Simulation summary

compound	case	method	remark	reaction energy for uptake of the ligand [eV]
α-AlF3(01-12) at the hexacoordinated surface site	reaction Al* + F* + H2(g) → AlH* + HF(g) at a top Al atom (originally bonded to 6 F), 1.92 nm² surface cell	RPBE//r²SCAN+rVV10	not checked against measurements	1.67
amorphous form of ZrF4	reaction Zr(OCH3)3* + F* + Si(CH3)3(OCH3)(g) → Zr(OCH3)4* + SiF(CH3)3(g) at a top Zr atom (originally bonded to 6 F), 1.39 nm² surface cell	r²SCAN+rVV10	not checked against measurements; a state may be metastable; one site of one small amorphous model	0.15